Calculated properties

orthorhombic TaPdTe5 [Cmcm, orthorhombic]
functional: r²SCAN+rVV10
average volume per atom: 28 Å³/atom

rhombohedral Na4HgP2 [R-3m, rhombohedral]
functional: r²SCAN, of the electrons alone, at long wavelengths
birefringence: 0.636
n: 2.302